Calculated properties

compound, case, theory, remark, result
rearranged amorphous Si₃N₄ with NH₂ and NH groups, "one impact of a neutral 5 eV O atom, incident along the normal, on a line that passes 1.12 Å from N 4.2 Å below the top and 0.41 Å from Si 5.2 Å below the top, slab at 0 K", r²SCAN molecular dynamics, "the total energy wasn't well conserved; one trajectory, not a mean; a learned potential made the glass", maximum Si recoil energy in the slab 0.98 eV; maximum N recoil energy in the slab 1.49 eV; maximum H recoil energy in the slab 0.06 eV
"SiO₂ α-quartz (0001) with 9.7 geminal Si–OH per nm², following replacement of 6.3 OH per nm² with F", "one impact of a neutral 50 eV Ar atom, incident along the normal, on a line that passes 0.42 Å from F at the top and 1.70 Å from H 0.1 Å below the top, slab at 0 K", r²SCAN molecular dynamics, "the total energy wasn't well conserved; one trajectory, not a mean", maximum Si recoil energy in the slab 8.96 eV; maximum O recoil energy in the slab 11.36 eV; maximum H recoil energy in the slab 0.74 eV; maximum F recoil energy in the slab 20.28 eV